GaN grown in a hydrogen ambient (10^0 bar, 1250 °C, anion share 1) with Mg at a doping level of 10^17.6 cm⁻³ and given a post-growth anneal at 1000 °C
functional: r2SCAN
remark: hydrogen from H2 or its compound with the anion, whichever gives it the lower chemical potential
Fermi level at 300 K: 0.188 eV

GeO2 grown in a hydrogen ambient (10^0 bar, 900 °C, anion share 1) with Al at a doping level of 10^18 cm⁻³ and given a post-growth anneal at 850 °C
functional: r2SCAN
remark: hydrogen from H2 or its compound with the anion, whichever gives it the lower chemical potential
Fermi level at 300 K: 0.118 eV
log10 of the solubility per cm³: 20.30
supersaturation: -1.09 eV

ZnO, doped with 10^19 cm⁻³ Li, grown at 1300 °C with anion share 1 and 10^0 bar of hydrogen, annealed at 1100 °C
functional: r2SCAN
remark: hydrogen from H2 or its compound with the anion, whichever gives it the lower chemical potential
Fermi level at 300 K: 0.130 eV
acceptor level: 0.234 eV
log10 of the solubility per cm³: 21.21
supersaturation: -1.27 eV